Calculated properties

La$_{4}$Lu$_{2}$O$_{9}$ in P3m1
functional: PET-OMAD-S (machine-learned potential)
remark: doubtful: it relaxed to a cell whose proportions differ from the given one's by over 8%
bulk modulus B$_{0}$: 145 GPa

Ta$_{3}$Pt$_{4}$Cu in Pmmm
functional: HISS
bulk modulus B$_{0}$: 263 GPa